First-principles data

According to Boltzmann equation in PET-OMat, on a structure that the potential relaxed and DFT didn't, LiCrGeO4 (space group Imma) (temperature: 300) has an average phonon broadening relative to mode frequency at 300 K from the BTE with a machine-learning force field of 1.00 %, a ratio of coherences' conductivity κC to total lattice thermal conductivity at 300 K (Boltzmann equation, machine-learned force field) of 2.00 %, a proportion of heat-carrying phonon scattering due to 4-phonon interactions at 300 K (Peierls-Boltzmann equation, machine-learning force field) of 2.0 % and a phonon mean free path at 50% cumulative lattice thermal conductivity at 300 K (BTE, machine-learning potential) of 86.3 nm.